Computed values

- CFI3 (space group Pnma, orthorhombic), at p = 6 GPa: rVV10 (remark: doubtful) m_e* 0.98 mₑ
- C5H10N2O7P2 (space group P-1, triclinic), at p = 6 GPa: HSE06+D3 m_e* 3.04 mₑ
- C12H4N2Se2 (space group P-1, triclinic): DFT-LDA m_e* 1.86 mₑ
- BaAl4O7 (space group C2/c), +3.6% uniaxial strain along [001], other dimensions held: DFT (r2SCAN) m_e* 0.43 mₑ
- BiMn2Na3O6 (space group C2, monoclinic), under biaxial strain of +1.5% in the (001) plane: DFT (r2SCAN) m_e* 1.73 mₑ
- MgC2 (space group P42/mnm), +0.75% biaxial strain in the (110) plane: DFT (PBEsol) m_e* 0.43 mₑ
- C6H6IP (space group P21/m), -2.4% uniaxial strain along [010]: DFT-LDA m_e* 1.33 mₑ
- CH3GeNO (space group Pnma, orthorhombic), at p = 6 GPa: DFT-LDA m_e* 1.00 mₑ
- ordered Mg0.2Cd0.4Hg0.4Te (space group Imm2, orthorhombic): AK13 m_e* 0.15 mₑ
- BaCl2HgO2Pb (space group Cm, monoclinic), in the unit cell of BaPbHgO2Br2: DFT (PBEsol) m_e* 0.83 mₑ
- epsilon-tellurium tetraiodide, under uniaxial strain of +2.25% in the [001] direction, other dimensions fixed: DFT-LDA m_e* 1.22 mₑ
- H6Mg2Ru (space group Fm-3m, cubic), uniaxially strained by -1% along [111]: DFT (r2SCAN) m_e* 0.72 mₑ
- mercury selenide (space group P3221, trigonal), uniaxially strained by +0.8% along [1-100]: DFT (PBEsol) (remark: doubtful: two programs disagree under PBEsol) m_e* 1.10 mₑ [experiment: unstrained HgSe (zinc blende, F-43m): electron mass 0.03 m_e]
- C38H22 (space group P21/c, monoclinic), at p = 0.5 GPa: TASK (remark: doubtful) m_e* 3.47 mₑ
- C7H3F2P (space group P21/m): AK13 m_e* 5.34 mₑ
- Cs2AgBiCl6 double perovskite (space group Fm-3m), -2.25% biaxial strain in the (001) plane, other dimensions held: DFT (r2SCAN) m_e* 0.38 mₑ